Crystal	Space group	Method	Remark	Result	measured
Na$_2$MoO$_4$	Fd$\bar{3}$m, cubic	r2SCAN meta-GGA	-	density 3.69 g/cm³; energy above competing phases -101 meV/atom; cohesive energy 4.97 eV/atom	density = 3.6 g/cm³ (cubic, H1_1 type)
PrTa$_3$O$_9$	P2$_1$/m, monoclinic	r2SCAN meta-GGA	-	formation energy -3.30 eV/atom	-
ScHf$_4$N$_5$	R$\bar{3}$m, rhombohedral	r2SCAN meta-GGA	-	magnetic moment 0.00 μB/atom	-
pyrochlore Er$_2$V$_2$O$_7$	-	r2SCAN meta-GGA	4f moments left out	magnetic moment 0.18 μB/atom	-